Calculated properties

FeGa3 in P42/mnm, #136 (uniaxial strain ∥ [100]: -0.75%) was studied in PBEsol, where its directionally averaged hole effective mass (harmonic mean) equals 1.380 mₑ, its total energy per atom referenced to zero strain equals 0.469 meV/atom and its uniaxial tensile stress (negative in compression) equals -1.254 GPa.
Within PBEsol, ordered In0.2Ga0.2Al0.6P in R3m, #160 (under biaxial strain of +1.2% in the (0001) plane) is found to have a directionally averaged hole effective mass (harmonic mean) of 0.317 mₑ, a total energy per atom referenced to zero strain of 3.207 meV/atom and an average of the two in-plane principal stresses (tension taken as positive) of 2.022 GPa.
PbGe2Cl6 in C2/m, #12 (uniaxial strain ∥ [100]: -3%, transverse dimensions constant) was studied in rev-vdW-DF2, where its directionally averaged hole effective mass (harmonic mean) equals 2.393 mₑ.
Ga3Se2S in P3m1, #156 was studied in PBEsol+D3(BJ), where its directionally averaged hole effective mass (harmonic mean) equals 0.226 mₑ.
Within MS1, ordered Ga0.6Al0.4P0.8As0.2 in R3m, #160 (under biaxial strain of +1.5% in the (0001) plane) is found to have a directionally averaged hole effective mass (harmonic mean) of 0.253 mₑ, a total energy per atom referenced to zero strain of 5.325 meV/atom and an average of the two in-plane principal stresses (tension taken as positive) of 2.669 GPa.
SrAl2PbO6 in R32, #155 was studied in mBJ, where its directionally averaged hole effective mass (harmonic mean) equals 2.415 mₑ.
Within PBEsol, ZnTe in F-43m is found to have a directionally averaged hole effective mass (harmonic mean) of 0.184 mₑ. As measured, it has a hole mass of 0.68 m_e.
NaBiTi2O6 in R3, #146 was studied in PBEsol+U, where its directionally averaged hole effective mass (harmonic mean) equals 2.104 mₑ.
Within mBJ, HfGeO4 in I-4m2, #119 is found to have a directionally averaged hole effective mass (harmonic mean) of 4.410 mₑ.
Rb2NaNbO4 in I-42m was studied in vdW-DF2 (remark: doubtful), where its directionally averaged hole effective mass (harmonic mean) equals 3.137 mₑ.
Within BLYP+D3(BJ), Mg2SnSe4 in I-42m, #121 is found to have a directionally averaged hole effective mass (harmonic mean) of 0.598 mₑ, a shear modulus (VRH average) of 15.89 GPa, an E_Hill of 41.77 GPa, a single-crystal elastic constant C11 of 47.45 GPa and a single-crystal elastic constant C12 of 26.35 GPa.
AlP in F-43m (on the lattice of AlAs) was studied in PBEsol, where its directionally averaged hole effective mass (harmonic mean) equals 0.307 mₑ.
Within vdW-DF3-opt1, Ba2BiTaO6 in C2/m (remark: doubtful) is found to have a directionally averaged hole effective mass (harmonic mean) of 0.415 mₑ.
Bi2CN2O2 in P63/mmc, #194 was studied in LDA, where its directionally averaged hole effective mass (harmonic mean) equals 1.593 mₑ.
θ-Al2O3 was studied in WC, where its directionally averaged hole effective mass (harmonic mean) equals 3.785 mₑ.
RuN3O3I in P63mc, #186 (lattice fixed to that of RuN3O3Br) was studied in mTASK (remark: doubtful), where its directionally averaged hole effective mass (harmonic mean) equals 3.312 mₑ.